Formula & Case & Theory & Remark & Stable charge state at the a-InGaZn$_{4}$O$_{7}$ VBM [e] \\
\hline
missing O atom with N added, near the boundary of amorphous HfO$_{2}$ on amorphous InGaZn$_{4}$O$_{7}$ & a-HfO$_{2}$ side of interface 1, d = 1.0 Å & r2SCAN meta-GGA & one site in one model; shallow levels aren't counted; includes a wider rearrangement of the stack; a more oxidized form may be more stable & 5 \\